DFT results

Crystal  Symmetry  Case  Method  Result
MgSc7Rh2Ag6  I4mm  -  r²SCAN  near-Fermi-level density of states (DOS, window half-width ≈ 0.4 eV) 0.718 states/eV per atom; energy of mixing ΔE<sub>mix</sub> (reference states: Sc<sub>4</sub>RhAg<sub>3</sub> and Mg<sub>4</sub>RhAg<sub>3</sub>, both in space group P4/mmm) 5.166 meV atom⁻¹
RuCo<sub>2</sub>PtAl<sub>4</sub>  -  slab cut parallel to the (11-20) plane, ~8 Å thick ({110} of the parent cubic lattice)  HSE  theoretical bandgap 0.00 eV
Nb6WPd  I4/mmm  (100) surface, 4.6 Å film  HSE  vacuum work function 4.27 eV
Cu<sub>4</sub>Zn<sub>3</sub>Al<sub>2</sub>  #164  (10-10) surface plane, film thickness 10.8 Å  GGA-PBEsol  near-Fermi-level density of states (DOS, window half-width ≈ 0.2 eV) 0.319 states/eV per atom